rhombohedral Bi2TeS2 (space group R-3m)
functional: r2SCAN+rVV10
bulk modulus B_0: 34 GPa

tetragonal Sc4MgAu5 (space group P4/mmm)
functional: r2SCAN meta-GGA
bulk modulus B_0: 107 GPa

TiV4W5 (space group P4/mmm)
functional: r2SCAN meta-GGA
bulk modulus B_0: 242 GPa

rhombohedral Ta2Mo2O11 (space group R-3m)
functional: r2SCAN+rVV10
bulk modulus B_0: 55 GPa